Calculated properties

Calculations on one excess Ba atom in organosilicate low-k dielectric (SiCOH) with 1/4 of bridges as CH$_2$ (charge state q = +2, arithmetic mean over cells) with DD-PBE0 on r2SCAN geometries (remark: not checked against measurements; the glass is a bond-switching model) yield a barrier to migrate 10 Å from its lowest site of 1.62 eV.
With r2SCAN, we obtain for aluminum interstitial in amorphous SnO$_2$ (charge state q = +3, arithmetic mean over cells) (remark: not checked against measurements; a learned potential made the glass; a lower path may be missing) a barrier to migrate 10 Å from its lowest site of 3.05 eV.
With r2SCAN+rVV10 on r2SCAN geometries, we obtain for an extra In atom in hydrogenated amorphous silicon, with 10% H (charge +1, mean over cells) (remark: not checked against measurements; a learned potential made the glass; a lower path may be missing; a saddle is unconfirmed; may be too low, as a lower state was found) a barrier to migrate 10 Å from its lowest site of 2.66 eV.
With r2SCAN+rVV10 on r2SCAN geometries, we obtain for one Cu interstitial in organosilicate glass (SiCOH) with one CH3 per Si (charge state q = 0, arithmetic mean over cells) (remark: not checked against measurements; the glass is a bond-switching model; charge or spin leaves the guest in some cells; a lower path may be missing) a barrier to migrate 10 Å from its lowest site of 1.50 eV.